First-principles data

r2SCAN meta-GGA predicts that LaFeN3 (space group C2/m, no. 12) has a bulk modulus of 86 GPa.

r2SCAN meta-GGA gives Mg3Rh3Bi (space group R-3m) a bulk modulus of 112 GPa.

r2SCAN meta-GGA predicts that BaMg2Ga (space group Cmcm, no. 63) has a bulk modulus of 29 GPa.

r²SCAN+rVV10 predicts that C6H20Br2N2O2 (space group P-1, no. 2) has a bulk modulus of 17 GPa.

r2SCAN meta-GGA gives Ta3RhPt2 (space group P4/mmm, no. 123) a bulk modulus of 263 GPa.

r2SCAN meta-GGA gives Pd8Sb2As (space group C2/m, no. 12) a bulk modulus of 147 GPa.

r2SCAN meta-GGA gives Pd5Au4Zn (space group P4/mmm, no. 123) a bulk modulus of 166 GPa.

r²SCAN+U+rVV10 gives MnPtCl6 (space group C2) a bulk modulus of 19 GPa.